{"compound": "Sr2SnSe4(110)", "space_group": "#40", "method": "r2SCAN+rVV10", "ionization potential [eV]": 6.23}
{"compound": "RbB4CN3(001)", "space_group": "#63", "method": "r²SCAN", "ionization potential [eV]": 1.47}
{"compound": "K2ZrSnTe4(10-1)", "space_group": "#13", "method": "r2SCAN+rVV10", "ionization potential [eV]": 3.99}
{"compound": "HfVO3(0001)", "space_group": "#148", "method": "r²SCAN", "ionization potential [eV]": 3.32}